First-principles data

vdW-DF2 gives LiSc2NbO6 in R3 (remark: doubtful: it includes the strain energy of another functional's geometry) a formation enthalpy of -3.4 eV per atom.